Computed values

According to HSE06, interstitial H (charge 0; as H on metal; nearest metals Zn at 1.7 Å, Zn at 1.8 Å, In at 2.4 Å, Zn at 3.2 Å and In at 3.3 Å) in amorphous In-Zn mixed oxide with a molar In-to-Zn ratio of 1:1 (remark: not checked against measurements; a learned potential made the glass; the structure isn't a minimum in HSE06) has an energy relative to the mean of the two neighbouring charge states (positive if this form is never stable, counting only the hydride at -1) of 2.52 eV.
According to HSE06, an O vacancy holding one H (charge 0; as H on metal; the missing O was bonded to 3 Ga; nearest metals Ga at 1.9 Å, Ga at 1.9 Å, Ga at 2.5 Å, Ga at 3.3 Å and Ga at 3.5 Å) in amorphous In-Ga mixed oxide with a molar In-to-Ga ratio of 1:5 (remark: not checked against measurements; a learned potential made the glass) has an energy relative to the mean of the two neighbouring charge states (positive if this form is never stable) of 1.45 eV.
At the HSE06 level, an O vacancy with one H 3.1 Å away (charge 0; as H on metal; the missing O was bonded to 2 In and 2 Ga; the metals nearest to the vacant site are Zn at 2.2 Å, In at 2.2 Å, In at 2.3 Å, In at 2.5 Å and Ga at 3.6 Å) in a-In–Ga–Zn–O with cation ratio In:Ga:Zn = 3:2:1 (remark: not checked against measurements; a learned potential made the glass; a separate and much higher structure than the next lower charge's; it may ionize in a larger cell) shows an energy relative to the mean of the two neighbouring charge states (positive if this form is never stable) of 2.15 eV.
At the HSE06 level, an O vacancy with two H 3.0 Å away (charge +1; as H2; the missing O was bonded to 1 Ga and 2 Zn; the metals nearest to the vacant site are Ga at 1.8 Å, Zn at 2.6 Å, Zn at 2.8 Å, In at 3.1 Å and Ga at 3.7 Å) in low-density amorphous structure of InGaZnO$_{4}$ at 4.75 grams per cubic centimetre (remark: not checked against measurements; a learned potential made the glass; the structure isn't a minimum in HSE06) shows an energy relative to the mean of the two neighbouring charge states (positive if this form is never stable) of 0.99 eV.